| Crystal | System | Theory | Remark | Hafnium-177 hyperfine interaction tensor eigenvalue closest to zero [MHz] | Hafnium-177 hyperfine interaction tensor eigenvalue with the middle absolute value [MHz] | ¹⁷⁷Hf principal hyperfine coupling constant (largest in magnitude) [MHz] |
|---|---|---|---|---|---|---|
| monoclinic HfO2 | interstitial Hf (Hf_i), charge -1, spin 1/2, about C1 symmetry, nucleus: Hf with 6 O at 2.11 to 2.50 Å and 3 Hf at 2.61 to 2.84 Å, part of the defect and with the most spin | HSE | hardly checked against measurements for such a metal; the orbital term is left out, and may be large; the isotropic part lacks core polarization | 107 | 114 | 198 |